First-principles data

1. N vacancy near the interface of a Si3N4 layer on the polar faces of Al0.25Ga0.75N, 5.3 Å into the amorphous Si3N4 from interface 2, the N face, (000-1), of Al0.25Ga0.75N against Si3N4, at a site bonded to 3 Si: DFT-HSE06 (remark: one site in one model; includes a wider rearrangement of the stack; this method missed its lab check) Fermi level position above the Al0.25Ga0.75N VBM where the stable charge state changes between +1 and -1 3.72 eV, E_CBM(Al0.25Ga0.75N) − ε(+1/-1) 0.01 eV, +1/-1 CTL referenced to the VBM of amorphous Si3N4 3.01 eV, trap depth below the conduction band of amorphous Si3N4, +1/-1 transition 1.43 eV